DFT results

| compound | symmetry | case | functional | remark | result |
|---|---|---|---|---|---|
| Sb2AlP3 | P-3m1 | - | PET-OMat-S (machine-learned potential) | - | bulk modulus 82 GPa |
| gadolinium copper oxide (Gd2CuO4) | I4/mmm | - | DFT (PBE) | doubtful | density of states within about 0.2 eV of the Fermi level 0.107 states/eV per atom; spin polarisation near the Fermi level 4.29 % |
| Au4MnO4 | I-42m | +1.5% [001] uniaxial strain, lateral dimensions fixed | MACE-MPA-0 (machine-learned potential) | - | energy relative to the unstrained cell 0.896 meV/atom; uniaxial stress, positive in tension 1.221 GPa |
| ZrSi3O8 | P-4m2 | - | PET-OMAD-S+D3(BJ) (machine-learned potential) | - | volume 19.9 Å³ per atom |